{"formula": "SnSeS", "sg": "Imma", "xc": "DFT-PBE", "average volume per atom [Å^3/atom]": 26.3}
{"formula": "H₄NiPdS₂O₁₀", "sg": "P-1", "xc": "MACE-MPA-0 (machine-learned potential)", "average volume per atom [Å^3/atom]": 11.1}